Calculated properties

Compound	Symmetry	Case	Method	Remark	Result
BiCu<sub>2</sub>RaSb	P4/nmm, tetragonal	(112)-oriented surface, slab: large	RPBE	-	adsorption energy of S by RPBE -0.89 eV
Dy<sub>2</sub>FeN<sub>3</sub>	Immm, orthorhombic	carbon interstitial (C<sub>i</sub>)	DFT-r2SCAN	may include the filling of a band	binding energy of one added C atom -3.21 eV
Ag16Ge7O20(PO4)	P1	-	DFT-HSE06	-	density 6.22 g/cm³; energy above competing phases 40 meV/atom
hexagonal NNi<sub>3</sub>	-	-	DFT-r2SCAN	-	share of the equilibrium shape on {0001} 4.1 %
MgO<sub>2</sub>Sr	P4/mmm, tetragonal	-	DFT-r2SCAN	-	shear modulus 76 GPa; Young's modulus 186 GPa
Ag<sub>2</sub>BeS<sub>4</sub>Sn	I-42m, tetragonal	-	r²SCAN+rVV10	-	density 4.70 g/cm³; energy above competing phases 51 meV/atom; cohesive energy 3.76 eV/atom
ordered K<sub>0.5</sub>Li<sub>0.5</sub>F	C2/c, monoclinic	-	r²SCAN+rVV10	-	energy of formation -3.05 eV/atom
InLuO<sub>3</sub>	P6<sub>3</sub>cm, hexagonal	-	DFT-r2SCAN	-	energy of formation -2.82 eV/atom